BaSrW2O8 [I-4, No. 82]; r2SCAN+rVV10 (remark: doubtful); electron effective mass m*: 1.94 m_e
Ba4PbO5 [I4, No. 79]; TM (remark: doubtful); electron effective mass m*: 0.71 m_e
KNaPb2Br6 [R3, No. 146]; optB88-vdW (remark: doubtful); electron effective mass m*: 0.65 m_e
Cs2KRbCa4Sb4 [I4mm]; DFT-LDA; electron effective mass m*: 0.58 m_e
Rb2HSeI [P2_1/m, No. 11]; r²SCAN; electron effective mass m*: 0.36 m_e
Sr4Mg2Sb3As [Cm, No. 8]; GGA-PBEsol; electron effective mass m*: 0.30 m_e
CrFeF6 [R-3, No. 148]; PBEsol+U (remark: not the ground state; doubtful); electron effective mass m*: 4.10 m_e
MgBiS2Br [C2/m]; r²SCAN; electron effective mass m*: 0.44 m_e
AlGa3Se4F4 [P3m1, No. 156]; r2SCAN+D3(BJ); electron effective mass m*: 0.24 m_e
PbSi5C6 [C222, No. 21]; r²SCAN; electron effective mass m*: 0.37 m_e
Sr3PBr3 [Pm-3m, No. 221]; GGA-PBEsol; electron effective mass m*: 0.38 m_e
Cd2SePo [I-42d, No. 122]; r²SCAN; electron effective mass m*: 0.03 m_e